Computed values

orthorhombic AuIn<sub>3</sub>Ag<sub>12</sub> [No. 42] was studied in HSE06 (remark: doubtful: the average over energy may be far from the value at the Fermi level itself, and can even change the other way), where its density of states within about 0.4 eV of the Fermi level equals 0.250 states/eV per atom.

orthorhombic NiCoFe<sub>5</sub>Mn [No. 71] was studied in PBEsol, where its density of states within about 0.2 eV of the Fermi level equals 1.160 states/eV per atom, its spin polarisation near the Fermi level equals -5.09 % and its largest spin moment on one atom equals 2.414 μB.

rhombohedral Pt<sub>3</sub>RhCa<sub>2</sub> [No. 166] was studied in revTPSS, where its density of states within about 0.2 eV of the Fermi level equals 0.419 states/eV per atom.

Within LDA, L12 Pd<sub>3</sub>Fe (-1.6% [110] uniaxial strain) is found to have a theoretical band gap of 0.00 eV. Experiment gives unstrained Pd3Fe (Pm-3m) a band gap of 0 eV (a metal, no gap).

TaSe2 [R-3m] (+0.8% biaxial strain in the (0001) plane) was studied in r2SCAN+rVV10, where its density of states within about 0.2 eV of the Fermi level equals 0.559 states/eV per atom and its mean Fermi velocity equals 4.861 10⁵ m/s.

cubic HgBe<sub>3</sub>S<sub>4</sub> [No. 215] was studied in MS-PBEl, where its mean electron mass equals 0.22 m_e.

Within r2SCAN, trigonal CdNa<sub>2</sub>STe [No. 156] is found to have a volume of 26.3 Å³/atom.

Within r2SCAN, cubic RuScRb<sub>2</sub>O<sub>6</sub> [No. 225] is found to have an energy of formation of -1.91 eV/atom.

Within PBEsol, orthorhombic Nb<sub>3</sub>B<sub>4</sub> [No. 71] (uniaxial [100] strain of +3.6%, laterally clamped) is found to have a density of states within about 0.2 eV of the Fermi level of 0.296 states/eV per atom, an energy relative to the unstrained cell of 22.09 meV/atom and a uniaxial stress, positive in tension of 18.62 GPa.

tetragonal La2CoO4 [I4/mmm] was studied in HSE06 (remark: doubtful: the run may have ended in a false, metastable or unconverged electronic or spin state), where its largest spin moment on one atom equals 0.944 μB. Experimentally, La2CoO4 (phase not stated) has an ordered moment of 2.9 μB (single crystal, for Co, same in both magnetic phases, not corrected for zero-point reduction, neutron diffraction).

Within r2SCAN, monoclinic InSc<sub>6</sub>LaN<sub>8</sub> [No. 12] is found to have a mean distance from the La site to its 6 nearest neighbours of 2.417 Å.

C18H16Se2 [P21/c] was studied in SevenNet-l3i5+D3(BJ) (machine-learned potential), where its energy of formation equals -0.03 eV/atom.

Fe2Au3Ge [P63/mmc] was studied in rev-vdW-DF2, where its density of states within about 0.4 eV of the Fermi level equals 0.800 states/eV per atom, its spin polarisation near the Fermi level equals -58.08 % and its largest spin moment on one atom equals 2.979 μB.

triclinic Cd<sub>2</sub>SnCaO<sub>4</sub> [No. 1] was studied in r2SCAN (remark: doubtful: it includes the strain energy of another functional's geometry), where its energy relative to the Pmm2 order equals -20.74 meV/atom.

Within HSE06, GaAl4PAs4 [Imm2] is found to have a theoretical band gap of 2.06 eV.

CaBAsO5 [P3121] was studied in LAK (remark: doubtful: it includes the strain energy of another functional's geometry), where its energy of formation equals -2.41 eV/atom.